r²SCAN+rVV10 gives AuAs2P(211) (No. 122) a surface energy σ of 0.49 J m⁻².
r²SCAN+rVV10 predicts that CuCdSi3As5 (No. 4) has a ρ of 4.87 g/cm3, an E_compound − E_competing phases of 16 meV per atom and a cohesive energy of 3.64 eV atom⁻¹.
r²SCAN predicts that Ca2AlVO6 (No. 88) has an E_f of -3.15 eV atom⁻¹.
r²SCAN predicts that YThFe4B4 (No. 123) has a V/N of 12.5 Å3/atom.
HSE06 gives LiBaBiIrO6 (No. 8) an E_f of -1.47 eV atom⁻¹.
r²SCAN predicts that LaThCo4B4 (Cmmm) has a magnetization M of 0.00 μB/atom.
r²SCAN gives Co3Pd4Be5 (No. 123) a shear elastic modulus of 92 GPa and an elastic modulus (E) of 236 GPa.
r²SCAN predicts that ScVCoB6 (Pbam) has a calculated bandgap of 0.00 eV.
r²SCAN predicts that Ba4Ca3MgSi4 (No. 6) has a magnetization M of 0.00 μB/atom.
a learned potential, on a structure that the potential relaxed and DFT didn't predicts that LiB2C5N (No. 62) has a volume after relaxation with a machine-learning interatomic potential instead of DFT of 8.86 Å3/atom, a MLIP formation energy (MLIP-relaxed structure, no DFT relaxation) of -0.346 eV atom⁻¹ and a ΔE_MLIP vs. competing phases (MLIP-relaxed, not DFT-relaxed) of 107 meV per atom.
r²SCAN predicts that Sn6Ge (No. 148) has a ρ of 5.58 g/cm3, an E_compound − E_competing phases of 22 meV per atom, a cohesive energy of 3.33 eV atom⁻¹ and a density of states at the Fermi level of 0.01 per eV per atom.
r²SCAN gives TiNb4Te2S6(01-1) (No. 2) an E_vac − EF of 4.83 eV.
r²SCAN+U+rVV10 gives Cs3NiCl5 (No. 140) an E_f of -1.82 eV atom⁻¹.
r²SCAN+U gives Ni2InAlO5 (No. 12) an E_f of -1.96 eV atom⁻¹.
r²SCAN+DMFT at 600 K, paramagnetic predicts that AgZn3O4 (No. 131) (double counting: following, bands: r2scan, kelvin: 600) has a calculated energy gap of the paramagnetic state from dynamical mean-field theory of 0.0 eV, a largest screened local moment along one axis from paramagnetic DMFT of 0.25 Bohr magnetons and a largest instantaneous local magnetic moment along one axis from DMFT of 0.66 Bohr magnetons.
r²SCAN gives Pd2AuGaO5 (Pm) a magnetization M of 0.00 μB/atom.